Relaxed structures from a DFT study of the reaction Mo((CH3)3CN)2Cl2* → Mo((CH3)3CN)2Cl* + Cl* on Mo(110) precovered with 11.4 Si per nm²

They can include metastable forms and reference structures, such as a clean host or a free molecule. Learned potentials proposed many of the starting structures, and made any amorphous part.

A slab (Mo100Si20), relaxed in rev-vdW-DF2 with the first 50 atoms held:
120
Lattice="13.6343 0 0 -4.5448 12.8545 0 0 0 27.5" pbc="T T F"
Mo 0 0 6
Mo 2.727 0 6
Mo 5.454 0 6
Mo 8.181 0 6
Mo 10.907 0 6
Mo -0.909 2.571 6
Mo 1.818 2.571 6
Mo 4.545 2.571 6
Mo 7.272 2.571 6
Mo 9.998 2.571 6
Mo -1.818 5.142 6
Mo 0.909 5.142 6
Mo 3.636 5.142 6
Mo 6.363 5.142 6
Mo 9.089 5.142 6
Mo -2.727 7.713 6
Mo 0 7.713 6
Mo 2.727 7.713 6
Mo 5.454 7.713 6
Mo 8.181 7.713 6
Mo -3.636 10.284 6
Mo -0.909 10.284 6
Mo 1.818 10.284 6
Mo 4.545 10.284 6
Mo 7.272 10.284 6
Mo 0.909 1.286 8.226
Mo 3.636 1.286 8.226
Mo 6.363 1.286 8.226
Mo 9.089 1.286 8.226
Mo 11.816 1.286 8.226
Mo 0 3.856 8.226
Mo 2.727 3.856 8.226
Mo 5.454 3.856 8.226
Mo 8.181 3.856 8.226
Mo 10.907 3.856 8.226
Mo -0.909 6.427 8.226
Mo 1.818 6.427 8.226
Mo 4.545 6.427 8.226
Mo 7.272 6.427 8.226
Mo 9.999 6.427 8.226
Mo -1.818 8.998 8.226
Mo 0.909 8.998 8.226
Mo 3.636 8.998 8.226
Mo 6.363 8.998 8.226
Mo 9.089 8.998 8.226
Mo -2.727 11.569 8.226
Mo 0 11.569 8.226
Mo 2.727 11.569 8.226
Mo 5.454 11.569 8.226
Mo 8.181 11.569 8.226
Mo 9.996 2.544 10.447
Mo -1.817 5.142 10.422
Mo 0.902 5.14 10.414
Mo 3.638 5.136 10.433
Mo 6.36 5.144 10.43
Mo 9.088 5.143 10.425
Mo -0.014 7.727 10.409
Mo 2.728 7.715 10.432
Mo 5.453 7.704 10.433
Mo 8.177 7.713 10.43
Mo 10.897 7.713 10.434
Mo 7.279 10.306 10.448
Mo 0.009 0.007 10.463
Mo 5.46 0 10.46
Mo 10.918 0.003 10.469
Mo 7.269 2.548 10.451
Mo -0.903 2.561 10.469
Mo 1.827 2.559 10.466
Mo 4.541 2.553 10.457
Mo -3.632 10.305 10.452
Mo -0.905 10.302 10.451
Mo 1.822 10.3 10.459
Mo 4.543 10.294 10.467
Mo 3.637 12.849 10.462
Mo -1.812 12.851 10.453
Mo 0.03 3.881 12.627
Mo 5.49 3.852 12.609
Mo 8.216 3.878 12.617
Mo 10.924 3.866 12.598
Mo -0.915 6.424 12.618
Mo 1.785 6.455 12.592
Mo -1.859 8.986 12.621
Mo 0.87 8.968 12.635
Mo 3.623 8.972 12.646
Mo 6.352 8.987 12.605
Mo 9.055 8.974 12.633
Mo 0.892 1.265 12.655
Mo 3.617 1.262 12.67
Mo 6.348 1.262 12.68
Mo 9.067 1.26 12.662
Mo 11.812 1.284 12.725
Mo 2.736 3.906 12.664
Mo 4.519 6.419 12.693
Mo 7.265 6.412 12.654
Mo 9.989 6.425 12.664
Mo -2.69 11.583 12.668
Mo 0.038 11.58 12.67
Mo 2.757 11.568 12.682
Mo 5.495 11.588 12.677
Mo 8.223 11.595 12.676
Si 1.982 2.428 14.608
Si 7.464 2.408 14.649
Si 4.686 2.413 14.669
Si 10.134 2.391 14.653
Si -0.604 2.461 14.709
Si -1.276 4.94 14.668
Si 2.747 5.612 14.731
Si 5.038 7.962 14.709
Si -1.035 10.45 14.662
Si 1.74 10.391 14.684
Si 4.431 10.402 14.672
Si 7.176 10.429 14.667
Si 9.891 10.437 14.661
Si -0.829 7.941 14.79
Si 7.551 7.952 14.791
Si 10.191 7.979 14.816
Si 4.974 4.843 14.94
Si 9.945 4.824 14.868
Si 7.427 4.948 14.857
Si 1.648 7.901 14.888
